Computed values

* rhombohedral LiIn(CO3)2 (space group R-3, rhombohedral): DFT (r2SCAN) E_form -1.8 eV/atom